Computed values

Formula; Case; Functional; Remark; Absolute height of the 1st of 3 peaks in the oxygen K-edge absorption spectrum [Mb]; O K-edge XANES peak height (absolute cross section, 2nd of 3 peaks) [Mb]; Absolute height of the 3rd of 3 oxygen K-edge absorption peaks [Mb]
amorphous InGaZnO4 of low density (4.75 g/cm³); O atom (neighbours Zn at 1.94 Å (which has 4 O), Zn at 1.94 Å (4 O), Zn at 1.98 Å (4 O), Zn at 2.05 Å (4 O)), defect-free, quenched sample 4, 1 eV broadening, energy scale calibrated to ZnO's measured peak; LAK with a full core hole on r2SCAN geometries; "not checked against measurements; a learned potential made the glass"; 0.91; 0.85; 0.43